{"formula": "ScAl2InO6", "sg": "No. 8", "xc": "SCAN", "remark": "doubtful", "hole effective mass (harmonic mean over directions) [m0]": 1.758}
{"formula": "Na2LiBi3S6", "sg": "No. 12", "xc": "PBE", "remark": "doubtful", "hole effective mass (harmonic mean over directions) [m0]": 0.872}
{"formula": "TiZrSn2S8", "sg": "No. 12", "xc": "SCAN", "hole effective mass (harmonic mean over directions) [m0]": 0.353}
{"formula": "GaAlAsSb", "sg": "No. 156", "xc": "r²SCAN", "hole effective mass (harmonic mean over directions) [m0]": 0.185}
{"formula": "BiSbSeTe2", "sg": "No. 6", "case": "free-standing 2D crystal, 1 layer", "xc": "LDA", "hole effective mass (harmonic mean over directions) [m0]": 0.465}
{"formula": "Al2GaB3N3P3", "sg": "No. 157", "xc": "r²SCAN", "hole effective mass (harmonic mean over directions) [m0]": 0.385}
{"formula": "2H-WSSe", "sg": "No. 186", "xc": "rev-vdW-DF2", "hole effective mass (harmonic mean over directions) [m0]": 0.706}
{"formula": "Ga2Al3InP4As2", "sg": "No. 8", "xc": "r²SCAN", "hole effective mass (harmonic mean over directions) [m0]": 0.266, "alloy formation enthalpy from the Cm parent compounds GaAl2P2As and GaIn2P2As [meV per atom]": 4.381}
{"formula": "Al5In3P4As4", "sg": "No. 1", "xc": "PBE", "hole effective mass (harmonic mean over directions) [m0]": 0.224, "alloy formation enthalpy from the Cm parent compounds In2PAs and Al2PAs [meV per atom]": 17.13}
{"formula": "YLuAl2O6", "sg": "No. 155", "xc": "PBE", "hole effective mass (harmonic mean over directions) [m0]": 0.890, "highest phonon frequency at q = 0 for the cell used in the calculation [cm^-1]": 742.7}
{"formula": "ZnGa2S4", "sg": "No. 166", "xc": "r2SCAN+D3(BJ)", "hole effective mass (harmonic mean over directions) [m0]": 0.866}
{"formula": "BiAuO3", "sg": "No. 40", "xc": "LDA", "hole effective mass (harmonic mean over directions) [m0]": 0.921}
{"formula": "LiBiO3", "sg": "R-3", "xc": "r2SCAN+D4", "hole effective mass (harmonic mean over directions) [m0]": 2.704}
{"formula": "In4AlPAs4", "sg": "No. 44", "xc": "r²SCAN", "hole effective mass (harmonic mean over directions) [m0]": 0.341}
{"formula": "Y2TaNbO8", "sg": "No. 3", "xc": "SCAN", "hole effective mass (harmonic mean over directions) [m0]": 1.808}
{"formula": "Hf2SnSiO8", "sg": "No. 71", "xc": "PBE", "hole effective mass (harmonic mean over directions) [m0]": 1.674}
{"formula": "CdInGaSe4", "sg": "I-4", "xc": "PBE", "hole effective mass (harmonic mean over directions) [m0]": 0.300, "VRH shear modulus G [GPa]": 16.54, "E_VRH [GPa]": 41.46, "C11 [GPa]": 41.36, "C12 [GPa]": 21.67, "C13 [GPa]": 21.01}
{"formula": "Mg4CdO5", "sg": "Immm", "xc": "PBEsol", "hole effective mass (harmonic mean over directions) [m0]": 1.803}
{"formula": "Ge2SnSiO8", "sg": "No. 1", "xc": "r2SCAN+D3(BJ)", "hole effective mass (harmonic mean over directions) [m0]": 3.711}
{"formula": "Cd3ZnSe4", "sg": "No. 25", "xc": "PBEsol", "hole effective mass (harmonic mean over directions) [m0]": 0.146}
{"formula": "NaLiTaNbO6", "sg": "No. 146", "xc": "PBEsol", "hole effective mass (harmonic mean over directions) [m0]": 2.753, "alloy formation enthalpy from the R3 parent compounds NaLiTa2O6 and NaLiNb2O6 [meV per atom]": 1.898}
{"formula": "Cs2PbSnBrCl5", "sg": "No. 107", "xc": "PBEsol", "hole effective mass (harmonic mean over directions) [m0]": 0.155}
{"formula": "ZrS2", "case": "free-standing 2D crystal", "xc": "GLLB-SC", "hole effective mass (harmonic mean over directions) [m0]": 0.326}
{"formula": "ScGe2SbS5", "sg": "P3m1", "xc": "r²SCAN", "hole effective mass (harmonic mean over directions) [m0]": 0.818}
{"formula": "TlF-I", "sg": "No. 129", "case": "free-standing 2D crystal, 2 layers", "xc": "LDA", "hole effective mass (harmonic mean over directions) [m0]": 1.150}
{"formula": "Cd3HgMgSe5", "sg": "No. 8", "xc": "PBE", "hole effective mass (harmonic mean over directions) [m0]": 0.169}
{"formula": "Ga2AlAs3", "sg": "No. 9", "xc": "MS2", "hole effective mass (harmonic mean over directions) [m0]": 0.212}
{"formula": "Zn2SeTe", "sg": "No. 156", "xc": "GLLB-SC", "hole effective mass (harmonic mean over directions) [m0]": 0.269}
{"formula": "Ge2SSe", "sg": "No. 11", "xc": "PBE", "hole effective mass (harmonic mean over directions) [m0]": 0.474}
{"formula": "alpha-MoTe2", "xc": "rev-vdW-DF2", "remark": "doubtful", "hole effective mass (harmonic mean over directions) [m0]": 1.349}
{"formula": "Mg2Cd2SeS3", "sg": "No. 8", "xc": "PBEsol", "hole effective mass (harmonic mean over directions) [m0]": 0.579, "VRH shear modulus G [GPa]": 16.48, "E_VRH [GPa]": 45.07, "highest phonon frequency at q = 0 for the cell used in the calculation [cm^-1]": 335.1, "alloy formation enthalpy from the P3m1 parent compounds MgCdS2 and MgCdSe2 [meV per atom]": 9.901, "Poisson's ratio νH in the Hill approximation": 0.367}
{"formula": "GeAs", "case": "sheet", "xc": "GLLB-SC", "hole effective mass (harmonic mean over directions) [m0]": 0.360}